First-principles data

* Ca3SbBO3 [P6_3/mmc], point defect O_i: the study of a defect (r2SCAN, against HSE06's band edges) defect's formation energy in mid-gap, under the growth that favours it 1.92 eV, interstitial's formation energy in mid-gap, from its element -2.18 eV
* InAl3P4 [P-43m], point defect Mg_In: the study of a defect (r2SCAN, against HSE06's band edges) defect's formation energy in mid-gap, under the growth that favours it 0.55 eV
* wolframite-type scandium tantalate, point defect Mg_Sc: the study of a defect (r2SCAN, against HSE06's band edges, with one trapped carrier's self-interaction removed) defect's formation energy in mid-gap, under the growth that favours it -0.27 eV
* Tl4V2O7 (thallium pyrovanadate) [P-3m1], point defect Vac_Tl: the study of a defect (r2SCAN, against HSE06's band edges, with one trapped carrier's self-interaction removed) defect's formation energy in mid-gap, under the growth that favours it 0.11 eV
* Bi4Te3Se3 [R3m], point defect O_i: the study of a defect (r2SCAN+rVV10, against HSE06's band edges) defect's formation energy in mid-gap, under the growth that favours it 1.39 eV, interstitial's formation energy in mid-gap, from its element -0.54 eV
* Zr3TiO8 [I-42m], point defect Bi_Ti: the study of a defect (r2SCAN, against HSE06's band edges) defect's formation energy in mid-gap, under the growth that favours it 1.73 eV
* zinc-blende indium arsenide [F-43m], point defect Mg_In: the study of a defect (r2SCAN+rVV10, against HSE06's band edges) defect's formation energy in mid-gap, under the growth that favours it 0.60 eV
* TeSeO4 [Ima2], point defect Mn_Se: the study of a defect (r2SCAN, against HSE06's band edges) defect's formation energy in mid-gap, under the growth that favours it 1.95 eV, defect's formation energy in mid-gap on its cheapest site, under the growth that favours it 1.95 eV
* Ge4Se3S [Pmn2_1], point defect Cu_Ge: the study of a defect (r2SCAN, against HSE06's band edges) defect's formation energy in mid-gap, under the growth that favours it -0.02 eV
* SiSeS [P21/c], Sc on Si's site: the study of a defect (r2SCAN+rVV10, against HSE06's band edges) defect's formation energy in mid-gap, under the growth that favours it 1.28 eV
* MgCd3O4 [P-43m], point defect Co_i: the study of a defect (r2SCAN, against HSE06's band edges) defect's formation energy in mid-gap, under the growth that favours it -0.66 eV, interstitial's formation energy in mid-gap, from its element -0.66 eV
* Bi3AsTe6 [R3m], point defect O_i: the study of a defect (r2SCAN+rVV10, against HSE06's band edges) defect's formation energy in mid-gap, under the growth that favours it 0.97 eV, interstitial's formation energy in mid-gap, from its element -1.18 eV
* HgCd2Se3 [Cc], Au on Hg's site: the study of a defect (r2SCAN+rVV10, against HSE06's band edges, with one trapped carrier's self-interaction removed) defect's formation energy in mid-gap, under the growth that favours it 1.05 eV, defect's formation energy in mid-gap on its cheapest site, under the growth that favours it 1.05 eV
* TeSO4 [Cc], point defect Cu_Te: the study of a defect (r2SCAN, against HSE06's band edges) defect's formation energy in mid-gap, under the growth that favours it 0.99 eV
* α-PbO2-type tin dioxide [Pbcn], point defect Cl_i: the study of a defect (r2SCAN, against HSE06's band edges) defect's formation energy in mid-gap, under the growth that favours it 5.32 eV, interstitial's formation energy in mid-gap, from its element 4.12 eV
* GaAlSbAs [R3m], point defect Ag_i: the study of a defect (r2SCAN, against HSE06's band edges) defect's formation energy in mid-gap, under the growth that favours it 1.18 eV, interstitial's formation energy in mid-gap, from its element 1.18 eV
* Cd3Se2S [Cc], point defect Ag_i: the study of a defect (r2SCAN+rVV10, against HSE06's band edges) defect's formation energy in mid-gap, under the growth that favours it 0.65 eV, interstitial's formation energy in mid-gap, from its element 0.65 eV
* Ag2HgSiSe3S [Cm], point defect Ni_i: the study of a defect (r2SCAN+rVV10, against HSE06's band edges) defect's formation energy in mid-gap, under the growth that favours it 1.18 eV, interstitial's formation energy in mid-gap, from its element 0.76 eV
* Sr4HfO6 [R-3c], interstitial Ni: the study of a defect (r2SCAN, against HSE06's band edges) defect's formation energy in mid-gap, under the growth that favours it 2.79 eV, interstitial's formation energy in mid-gap, from its element 2.79 eV
* Ba3TaAs3O [Pnma], point defect Pb_As: the study of a defect (r2SCAN+rVV10, against HSE06's band edges, with one trapped carrier's self-interaction removed) defect's formation energy in mid-gap, under the growth that favours it 1.36 eV, defect's formation energy in mid-gap on its cheapest site, under the growth that favours it 1.36 eV
* CuAu-ordered InGaSb2 [P-4m2], point defect H_i: the study of a defect (r2SCAN+rVV10, against HSE06's band edges) defect's formation energy in mid-gap, under the growth that favours it 1.83 eV
* m-hafnium oxide, point defect Mg_Hf: the study of a defect (r2SCAN, against HSE06's band edges, with one trapped carrier's self-interaction removed) defect's formation energy in mid-gap, under the growth that favours it 0.05 eV
* Cd3ZnTe4 [I-42m], interstitial H: the study of a defect (r2SCAN, against HSE06's band edges) defect's formation energy in mid-gap, under the growth that favours it 1.83 eV
* AgIn3Sb2Te2 [P-4m2], point defect Co_i: the study of a defect (r2SCAN+rVV10, against HSE06's band edges) defect's formation energy in mid-gap, under the growth that favours it 2.07 eV, interstitial's formation energy in mid-gap, from its element 1.46 eV
* Zr3Pt3Sb4 [I-43d], Sn on Sb's site: the study of a defect (r2SCAN, against HSE06's band edges) defect's formation energy in mid-gap, under the growth that favours it 0.72 eV
* ordered chalcopyrite zinc tin phosphide, point defect Li_Zn: the study of a defect (r2SCAN, against HSE06's band edges) defect's formation energy in mid-gap, under the growth that favours it 0.43 eV
* NiSi64 [R-3m], interstitial Ni: the study of a defect (r2SCAN, against HSE06's band edges) defect's formation energy in mid-gap, under the growth that favours it 1.49 eV, interstitial's formation energy in mid-gap, from its element 0.44 eV
* Zr3O3N2 [Cmcm], point defect F_i: the study of a defect (r2SCAN, against HSE06's band edges) defect's formation energy in mid-gap, under the growth that favours it 1.19 eV, interstitial's formation energy in mid-gap, from its element -3.40 eV
* CdZnSi2P4 [I-4], point defect Mg_i: the study of a defect (r2SCAN, against HSE06's band edges) defect's formation energy in mid-gap, under the growth that favours it 2.24 eV, interstitial's formation energy in mid-gap, from its element 1.25 eV
* Cu2Al2TeS3 [C2], point defect Cl_i: the study of a defect (r2SCAN, against HSE06's band edges) defect's formation energy in mid-gap, under the growth that favours it 2.71 eV, interstitial's formation energy in mid-gap, from its element 0.84 eV
* Ga3AlO6 [P-1], point defect Ni_i: the study of a defect (r2SCAN, against HSE06's band edges) defect's formation energy in mid-gap, under the growth that favours it 2.57 eV, interstitial's formation energy in mid-gap, from its element 2.57 eV
* In4Sn3O12 [P-1], Mg on In's site: the study of a defect (r2SCAN, against HSE06's band edges) defect's formation energy in mid-gap, under the growth that favours it 1.42 eV